Q: What does DFT (PBEsol) give for MgZnSc4O8 [F-43m] (on the lattice of MgZnIn4O8)?
A: The hole mass (harmonic mean over directions) is 1.056 m_e.

Q: What does DFT (PBEsol) give for In2GaAlN4 [Pc] (-1.6% biaxial strain in the (001) plane)?
A: The lattice constant a is 5.627 Å, the lattice constant b is 6.578 Å, the lattice constant c is 5.752 Å, the density is 6.271 g/cm³, the mean distance to the nearest neighbour is 1.957 Å and the shortest distance from N to its first shell of neighbours is 1.881 Å.

Task: estimate the DFT (PBE) result for rhombohedral Ga3 P5 Sb2 [R3m].
Answer: energy of formation -0.14 eV/atom

Q: What does DFT (PBEsol) give for rhombohedral In1 O3 Sc1 [R3c] (-1.2% (0001) biaxial strain)?
A: The volume is 12.0 Å³/atom.

Task: estimate the PW91 result for rhombohedral ordered Si₀.₅Ge₀.₂₅Sn₀.₂₅ [R3m] (shear strain of +4.5% between the [112̄0] and [0001] directions).
Answer: density of states within about 0.2 eV of the Fermi level 0.055 states/eV per atom, energy relative to the unstrained cell 6.067 meV/atom and shear stress 1.697 GPa

Q: What does revPBE give for NiAl2 [P21/m]?
A: The volume is 13.8 Å³/atom.

Task: estimate the DFT (PBEsol) result for orthorhombic Al7 N8 Y1 [Cmmm] (remark: doubtful).
Answer: mean electron mass 0.40 m_e

Q: What does GLLB-SC give for trigonal Hf1 S2 Se2 Zr1 [P3m1] (+2.4% (0001) biaxial strain)?
A: The hole mass (harmonic mean over directions) is 0.626 m_e.